Computed values

GaN:(Na–O) was studied in VASP (PBE+U), where its trap level above the valence band edge equals 1.147 eV, its temperature of the DLTS peak equals 550 K, its E$_{PL}$ equals 1.73 eV and its radiative electron capture coefficient equals 0.145 10⁻¹³ cm³/s. Within VASP (PBE), Al$_{2}$Ga$_{34}$N$_{36}$:(Mg–As) is found to have a trap level above the valence band edge of 0.8513 eV, a temperature of the DLTS peak of 459 K, an E$_{PL}$ of 2.33 eV and a radiative electron capture coefficient of 0.765 10⁻¹³ cm³/s. Within HSE06 with charge correction, the Sr impurity in a 5 nm Ga$_{18}$In$_{18}$N$_{36}$ layer is found to have a trap level above the valence band edge of 0.8215 eV. Within VASP (PBE+U), Al$_{22}$Ga$_{14}$N$_{36}$:Ca is found to have a trap level above the valence band edge of 1.015 eV, a hole capture barrier height of 0.131 eV, a log₁₀ of the hole capture constant c$_{p}$ of -7.11 cm³/s and a radiative electron capture coefficient of 0.179 10⁻¹³ cm³/s.